r2SCAN+D3(BJ) gives Sb2Se2Te (space group R-3m) (+1% uniaxial strain along [11-20]) a calculated energy band gap of 0.47 eV.
MS-PBEl gives tetragonal CdCo2In2MgNi2 (space group P-4m2) (at 2 GPa) an electronic density of states near the Fermi level (within about 0.2 eV) of 0.485 states/eV per atom, a near-E_F spin polarization of -18.58 % and a largest local magnetic moment (spin contribution) of 1.408 μ_B.
PBEsol gives tetragonal Ag3Al4CuTe8 (space group P-4) an E_f of -0.29 eV atom⁻¹.
LDA gives SnGe3O6 (space group R3) a calculated energy band gap of 2.76 eV.
vdW-DF-cx gives cubic Ba2IrSe6Sr (space group Fm-3m) (remark: doubtful: it includes the strain energy of another functional's geometry) an E_f of -1.12 eV atom⁻¹.
r2SCAN+D3(BJ) predicts that monoclinic C18H8O4 (space group P21/c) has an E_f of -0.15 eV atom⁻¹.
r2SCAN predicts that Fe2PtAl3 (space group P4/mmm) (-2% uniaxial strain along [100]) has an electronic density of states near the Fermi level (within about 0.2 eV) of 0.517 states/eV per atom, a near-E_F spin polarization of -50.98 %, a largest local magnetic moment (spin contribution) of 0.330 μ_B, a total energy per atom referenced to zero strain of 0.209 meV/atom and a longitudinal stress in uniaxial tension (+) or compression (−) of -2.342 GPa.
PBEsol gives tetragonal FeMgPd6 (space group P4/mmm) (+2% biaxial strain in the (001) plane) an out-of-plane strain normal to (001) of -2.832 %.